{"formula": "α-aluminum(III) oxide", "case": "La_Al-Hᵢ associate, net charge -1 e", "xc": "DFT-r2SCAN", "remark": "such values missed their lab check", "O 1s initial-state CLS (binding-energy scale, perfect-crystal reference) of one atom at a distance of 1.7 Å from the defect centre [eV]": -1.20, "O 1s initial-state CLS (binding-energy scale, perfect-crystal reference) of one atom at a distance of 1.9 Å from the defect centre [eV]": -1.13, "O 1s initial-state CLS (binding-energy scale, perfect-crystal reference) of one atom at a distance of 2.4 Å from the defect centre [eV]": -0.47, "O 1s core-electron binding energy shift ΔCEBE referenced to defect-free bulk (initial-state model, mean of 2 atoms at a distance of 2.5 Å from the defect centre) [eV]": -0.74, "O 1s initial-state CLS (binding-energy scale, perfect-crystal reference) of one atom at a distance of 2.8 Å from the defect centre [eV]": -0.50, "O 1s initial-state CLS (binding-energy scale, perfect-crystal reference) of one atom at a distance of 3.2 Å from the defect centre [eV]": -0.80}
{"formula": "α-quartz SiO2", "sg": "P3221", "case": "S on O's site next to a vacancy of Si, charge -2", "xc": "DFT-r2SCAN", "remark": "such values missed their lab check", "O 1s initial-state CLS (binding-energy scale, perfect-crystal reference) of one atom at a distance of 3.3 Å from the defect centre [eV]": -1.50, "O 1s initial-state CLS (binding-energy scale, perfect-crystal reference) of one atom at a distance of 3.5 Å from the defect centre [eV]": -2.64, "O 1s initial-state CLS (binding-energy scale, perfect-crystal reference) of one atom at a distance of 3.7 Å from the defect centre [eV]": -1.74, "O 1s initial-state CLS (binding-energy scale, perfect-crystal reference) of one atom at a distance of 4.3 Å from the defect centre [eV]": -1.35, "O 1s binding energy shift from the defect-free crystal in the initial-state approximation, for one atom 4.8 Å from the defect centre (lower value of 2 site types at this distance) [eV]": -2.01, "initial-state ΔEB(O 1s) w.r.t. perfect crystal (one atom at r = 4.8 Å from defect center, higher-valued of 2 site types at this r) [eV]": -1.93}
{"formula": "zincite (zinc monoxide)", "case": "N_O-Sn_Zn associate, net charge +1 e", "xc": "DFT-r2SCAN", "remark": "such values missed their lab check", "O 1s initial-state CLS (binding-energy scale, perfect-crystal reference) of one atom at a distance of 2.5 Å from the defect centre [eV]": 1.27, "O 1s core-electron binding energy shift ΔCEBE referenced to defect-free bulk (initial-state model, mean of 2 atoms at a distance of 2.6 Å from the defect centre) [eV]": 1.30, "O 1s initial-state CLS (binding-energy scale, perfect-crystal reference) of one atom at a distance of 3.0 Å from the defect centre [eV]": 0.48, "O 1s core-electron binding energy shift ΔCEBE referenced to defect-free bulk (initial-state model, mean of 3 atoms at a distance of 3.4 Å from the defect centre) [eV]": 0.32, "O 1s core-electron binding energy shift ΔCEBE referenced to defect-free bulk (initial-state model, mean of 2 atoms at a distance of 3.8 Å from the defect centre) [eV]": 0.24, "O 1s core-electron binding energy shift ΔCEBE referenced to defect-free bulk (initial-state model, mean of 2 atoms at a distance of 4.0 Å from the defect centre) [eV]": 0.23}
{"formula": "beta-Ga2O3", "sg": "C2/m", "case": "Sn on Ga's site next to a vacancy of O, charge +1, on the O site with 3 Ga at 1.84 to 1.94 Å and the Ga site with 4 O at 1.84 to 1.87 Å", "xc": "DFT-r2SCAN", "remark": "such values missed their lab check", "O 1s core-electron binding energy shift ΔCEBE referenced to defect-free bulk (initial-state model, mean of 2 atoms at a distance of 3.3 Å from the defect centre) [eV]": 0.51, "O 1s core-electron binding energy shift ΔCEBE referenced to defect-free bulk (initial-state model, mean of 2 atoms at a distance of 4.5 Å from the defect centre) [eV]": 0.51}
{"formula": "m-hafnium(IV) oxide", "case": "Ti_Hf-Oᵢ associate, net charge +2 e", "xc": "DFT-r2SCAN", "remark": "such values missed their lab check", "O 1s initial-state CLS (binding-energy scale, perfect-crystal reference) of one atom at a distance of 1.1 Å from the defect centre [eV]": 6.00, "O 1s core-electron binding energy shift ΔCEBE referenced to defect-free bulk (initial-state model, mean of 2 atoms at a distance of 1.5 Å from the defect centre) [eV]": 3.67, "O 1s initial-state CLS (binding-energy scale, perfect-crystal reference) of one atom at a distance of 2.1 Å from the defect centre [eV]": 0.50, "O 1s initial-state CLS (binding-energy scale, perfect-crystal reference) of one atom at a distance of 2.3 Å from the defect centre [eV]": 0.63, "O 1s initial-state CLS (binding-energy scale, perfect-crystal reference) of one atom at a distance of 2.4 Å from the defect centre [eV]": 0.61, "O 1s initial-state CLS (binding-energy scale, perfect-crystal reference) of one atom at a distance of 2.8 Å from the defect centre [eV]": 0.84}
{"formula": "bixbyite scandium sesquioxide", "case": "V_O, net charge +2 e", "xc": "DFT-r2SCAN", "remark": "such values missed their lab check", "O 1s initial-state CLS (binding-energy scale, perfect-crystal reference) of one atom at a distance of 4.1 Å from the defect centre [eV]": 0.67, "O 1s initial-state CLS (binding-energy scale, perfect-crystal reference) of one atom at a distance of 4.2 Å from the defect centre [eV]": 0.71, "O 1s binding energy shift from the defect-free crystal in the initial-state approximation, for one atom 4.3 Å from the defect centre (lower value of 2 site types at this distance) [eV]": 0.67, "initial-state ΔEB(O 1s) w.r.t. perfect crystal (one atom at r = 4.3 Å from defect center, higher-valued of 2 site types at this r) [eV]": 0.75}
{"formula": "bixbyite diindium trioxide", "sg": "Ia3̄", "case": "S_O, net charge 0 e", "xc": "DFT-r2SCAN", "remark": "such values missed their lab check", "O 1s binding energy shift from the defect-free crystal in the initial-state approximation, for one atom 2.9 Å from the defect centre (lower value of 2 site types at this distance) [eV]": -0.17, "initial-state ΔEB(O 1s) w.r.t. perfect crystal (one atom at r = 2.9 Å from defect center, higher-valued of 2 site types at this r) [eV]": -0.08, "O 1s core-electron binding energy shift ΔCEBE referenced to defect-free bulk (initial-state model, mean of 2 atoms at a distance of 3.0 Å from the defect centre) [eV]": -0.14, "O 1s initial-state CLS (binding-energy scale, perfect-crystal reference) of one atom at a distance of 3.1 Å from the defect centre [eV]": -0.02, "O 1s initial-state CLS (binding-energy scale, perfect-crystal reference) of one atom at a distance of 3.2 Å from the defect centre [eV]": -0.02, "O 1s initial-state CLS (binding-energy scale, perfect-crystal reference) of one atom at a distance of 3.3 Å from the defect centre [eV]": -0.09}
{"formula": "sinoite (disilicon dinitride oxide)", "case": "Bi_Si, net charge +1 e", "xc": "DFT-r2SCAN", "remark": "such values missed their lab check", "O 1s initial-state CLS (binding-energy scale, perfect-crystal reference) of one atom at a distance of 2.0 Å from the defect centre [eV]": 1.57, "N 1s BE(defective) − BE(pristine), initial state only, 2-atom mean for the lower-valued of 2 kinds of site at 2.0 Å from the defect centre [eV]": 1.50, "initial-state ΔEB(N 1s) w.r.t. perfect crystal (one atom at r = 2.0 Å from defect center, higher-valued of 2 site types at this r) [eV]": 1.62, "N 1s core-electron binding energy shift ΔCEBE referenced to defect-free bulk (initial-state model, mean of 2 atoms at a distance of 3.2 Å from the defect centre) [eV]": 0.90, "O 1s initial-state CLS (binding-energy scale, perfect-crystal reference) of one atom at a distance of 3.3 Å from the defect centre [eV]": 0.81, "N 1s initial-state CLS (binding-energy scale, perfect-crystal reference) of one atom at a distance of 3.6 Å from the defect centre [eV]": 0.76}
{"formula": "monoclinic ZrO2", "sg": "P21/c", "case": "Pd on Zr's site, charge 0", "xc": "DFT-r2SCAN", "remark": "such values missed their lab check", "initial-state ΔEB(O 1s) w.r.t. perfect crystal (one atom at r = 2.0 Å from defect center, 4th highest value of 4 site types at this r) [eV]": 0.43, "initial-state O 1s core-level shift (CLS, binding-energy scale) from the perfect lattice for one atom in the shell 2.0 Å from the defect center, ranked 3rd of the shell's 4 site classes by decreasing value [eV]": 0.61, "O 1s BE shift vs. defect-free bulk in the initial-state approximation (single atom 2.0 Å from the defect centre, 2nd highest in value of 4 environments at this distance) [eV]": 0.69, "O 1s binding energy shift from the defect-free crystal in the initial-state approximation, for one atom 2.0 Å from the defect centre (highest value of 4 site types at this distance) [eV]": 0.98, "O 1s initial-state CLS (binding-energy scale, perfect-crystal reference) of one atom at a distance of 2.1 Å from the defect centre [eV]": 0.35, "O 1s initial-state CLS (binding-energy scale, perfect-crystal reference) of one atom at a distance of 2.2 Å from the defect centre [eV]": 0.18}
{"formula": "hafnium zirconate", "sg": "Pc", "case": "Al_Hf-Al_Zr associate, defect with net charge -2 in the polar orthorhombic polymorph, (001) planes occupied alternately by hafnium and zirconium", "xc": "DFT-r2SCAN", "remark": "such values missed their lab check", "O 1s binding energy shift from the defect-free crystal in the initial-state approximation, for one atom 3.2 Å from the defect centre (lower value of 2 site types at this distance) [eV]": -0.86, "initial-state ΔEB(O 1s) w.r.t. perfect crystal (one atom at r = 3.2 Å from defect center, higher-valued of 2 site types at this r) [eV]": -0.56, "O 1s initial-state CLS (binding-energy scale, perfect-crystal reference) of one atom at a distance of 3.4 Å from the defect centre [eV]": -0.41, "O 1s initial-state CLS (binding-energy scale, perfect-crystal reference) of one atom at a distance of 3.7 Å from the defect centre [eV]": -0.42, "O 1s initial-state CLS (binding-energy scale, perfect-crystal reference) of one atom at a distance of 3.8 Å from the defect centre [eV]": -0.55, "O 1s core-electron binding energy shift ΔCEBE referenced to defect-free bulk (initial-state model, mean of 2 atoms at a distance of 3.9 Å from the defect centre) [eV]": -0.37}
{"formula": "InGaZnO4", "sg": "P2/m", "case": "Si on Ga's site next to Zn on Ga's site, Ga and Zn ordered in rows, charge 0", "xc": "DFT-r2SCAN", "remark": "such values missed their lab check", "O 1s initial-state CLS (binding-energy scale, perfect-crystal reference) of one atom at a distance of 3.0 Å from the defect centre [eV]": -0.51, "O 1s initial-state CLS (binding-energy scale, perfect-crystal reference) of one atom at a distance of 3.2 Å from the defect centre [eV]": 0.45, "O 1s initial-state CLS (binding-energy scale, perfect-crystal reference) of one atom at a distance of 3.5 Å from the defect centre [eV]": -0.52, "O 1s initial-state CLS (binding-energy scale, perfect-crystal reference) of one atom at a distance of 4.8 Å from the defect centre [eV]": 0.27}
{"formula": "cubic yttrium sesquioxide", "case": "N_O-V_O associate, net charge +1 e", "xc": "DFT-r2SCAN", "remark": "such values missed their lab check", "O 1s initial-state CLS (binding-energy scale, perfect-crystal reference) of one atom at a distance of 4.3 Å from the defect centre [eV]": 0.12, "O 1s initial-state CLS (binding-energy scale, perfect-crystal reference) of one atom at a distance of 4.4 Å from the defect centre [eV]": 0.15, "O 1s initial-state CLS (binding-energy scale, perfect-crystal reference) of one atom at a distance of 5.1 Å from the defect centre [eV]": 0.58, "O 1s initial-state CLS (binding-energy scale, perfect-crystal reference) of one atom at a distance of 5.2 Å from the defect centre [eV]": 0.50, "O 1s initial-state CLS (binding-energy scale, perfect-crystal reference) of one atom at a distance of 5.9 Å from the defect centre [eV]": 0.52}